{"formula": "MgAlSbTe", "sg": "Pc, no. 7", "xc": "HSE", "theoretical least direct gap [eV]": 2.55, "theoretical band gap with spin-orbit coupling [eV]": 2.20}
{"formula": "Sr3Si4Se", "sg": "Pnma", "case": "neutral Se vacancy", "xc": "r²SCAN", "change of the net moment by a vacancy [μB]": 0.00}
{"formula": "LiDyO2", "sg": "R-3m", "xc": "HSE", "remark": "4f levels left out", "theoretical least direct gap [eV]": 6.44}
{"formula": "γ-TeO2 (100)", "xc": "r²SCAN", "surface energy [J/m²]": 0.39}
{"formula": "K2Ca9Ni6Ru18P24", "sg": "Cmm2, no. 35", "xc": "r²SCAN", "mean surface energy of the equilibrium shape [J/m²]": 0.61, "share of the equilibrium shape on its main form of face [%]": 72, "flatness of the equilibrium shape": 5.31, "elongation of the equilibrium shape": 1, "sphericity of the equilibrium shape": 0.61, "formation energy of a 5 nm particle [eV per atom]": -0.782}
{"formula": "Ta18N29", "sg": "Amm2", "xc": "r²SCAN", "density [g/cm³]": 9.91, "cohesive energy [eV/atom]": 7.23, "states at Fermi level [per eV per atom]": 0.141}
{"formula": "Sc2CI", "sg": "P6_3/mmc, no. 194", "xc": "r²SCAN", "density [g/cm³]": 5.02, "energy above competing phases [meV/atom]": 23, "cohesive energy [eV/atom]": 5.13, "states at Fermi level [per eV per atom]": 0.66}
{"formula": "GaAl3O6", "sg": "R-3c", "xc": "PBE0", "volume [Å³ per atom]": 8.8}
{"formula": "GaAsO4", "sg": "P2/c", "xc": "HSE", "theoretical least direct gap [eV]": 5.41}
{"formula": "Y8O10(O2)F2", "sg": "C2/m", "xc": "HSE", "theoretical least direct gap [eV]": 6.05}
{"formula": "EuZn7V16O48", "sg": "C2/m", "xc": "r²SCAN", "volume [Å³ per atom]": 11.3}
{"formula": "In2AlSb3", "sg": "Cmc21", "xc": "r2SCAN+rVV10", "shear modulus [GPa]": 25, "Young's modulus [GPa]": 64}
{"formula": "Zn2As2O7", "sg": "P2_1/c, no. 14", "xc": "DD-r2SCANH with spin-orbit coupling", "theoretical band gap [eV]": 5.40}
{"formula": "Ba3ZnO4 (01-15)", "sg": "R-3c, no. 167", "xc": "r²SCAN", "remark": "perhaps lowered by a distortion", "surface energy [J/m²]": 0.70}
{"formula": "YRh3", "sg": "P63/mmc", "case": "(10-12) surface", "xc": "r²SCAN", "work function [eV]": 3.80}
{"formula": "Y3PuGe3", "sg": "C2, no. 5", "xc": "r²SCAN", "net moment [μB per atom]": 0.00}
{"formula": "AgAl4O7", "sg": "C2/m, no. 12", "case": "compare: mixture", "xc": "RPBE against the same mixture relaxed again", "energy in RPBE above the mixture of its competing phases [meV per atom]": 49}
{"formula": "CaNi2As2", "sg": "I4/mmm, no. 139", "xc": "r²SCAN", "volume [Å³ per atom]": 16.3}
{"formula": "GaAlS3", "sg": "R3m", "xc": "r2SCAN+rVV10", "exfoliation energy [meV/Å²]": 24.6}
{"formula": "Zr2IrPtAuHg", "sg": "Amm2, no. 38", "xc": "r²SCAN", "volume [Å³ per atom]": 18.3}
{"formula": "LiSrCaMg2ScN4", "sg": "P2_1/m, no. 11", "case": "gap: HSE06, wavelength: 589, thickness: 500", "xc": "r2SCAN with independent particles and HSE06's gap", "spread of the onset of absorption between polarisations [eV]": 0.19, "absorption coefficient at 589 nm [per μm]": 0.00, "limiting solar efficiency of a film 500 nm thick [%]": 0.7, "electronic permittivity by independent particles": 4.98, "Abbe number": 16.2}
{"formula": "Tc3Ge (21-30)", "sg": "P6_3/mmc, no. 194", "xc": "r²SCAN", "work function [eV]": 4.37}
{"formula": "Sc5Zr3N8", "sg": "R-3m, no. 166", "xc": "r2SCAN+rVV10", "density [g/cm³]": 5.49, "energy above competing phases [meV/atom]": 3, "cohesive energy [eV/atom]": 7.05, "states at Fermi level [per eV per atom]": 0.21}
{"formula": "RaHfTe3", "sg": "Pnma, no. 62", "xc": "r2SCAN+rVV10", "volume [Å³ per atom]": 34.6}
{"formula": "ordered Ge0.6875Si0.3125O2", "sg": "Cmmm, no. 65", "xc": "r²SCAN", "theoretical band gap [eV]": 2.62}
{"formula": "KGdO2", "sg": "R-3m, no. 166", "xc": "r2SCAN+rVV10", "largest atomic moment [μB]": 6.86, "magnetisation [T]": 0.00, "lead of parallel spins over the best other order [meV per magnetic atom]": -4}
{"formula": "RbNaCaLu4O8", "sg": "P2/c", "xc": "r²SCAN", "net moment [μB per atom]": 0.00}
{"formula": "Rb8Hg2Al5VTe16", "sg": "P-42m, no. 111", "xc": "r2SCAN+rVV10", "shear modulus [GPa]": 13, "Young's modulus [GPa]": 33}
{"formula": "Li3Ca9Nd3Mg34Zn9", "sg": "R3m, no. 160", "xc": "r²SCAN", "remark": "4f moments left out", "net moment [μB per atom]": 0.00}
{"formula": "Zn8In3Ga5O20", "sg": "P1", "xc": "r²SCAN", "electronic permittivity by r2SCAN": 4.04}
{"formula": "Li4UO5", "sg": "I4/m", "xc": "r²SCAN", "energy of formation [eV per atom]": -2.71, "expt.": "formation enthalpy -2639.4 kJ/mol (298.15 K, solution calorimetry)"}
{"formula": "Zn2VO4", "sg": "Imma, no. 74", "xc": "r²SCAN", "density [g/cm³]": 5.53, "energy above competing phases [meV/atom]": 25, "cohesive energy [eV/atom]": 4.75, "expt.": "Zn2VO4 (Fd-3m): density 5200 kg/m³"}